First-principles data

[r2SCAN] ThCr2Si2-type BaRu2As2: electric field gradient V_zz at Ba = -11.8 ×10²¹ V/m², η_Q(Ba) = 0.00, size of the Ba NMR quadrupolar coupling C_Q = 67.3 MHz, highest ν_NQR(Ba) = 33.7 MHz, electric field gradient V_zz at Ru = 4.39 ×10²¹ V/m², η_Q(Ru) = 0.00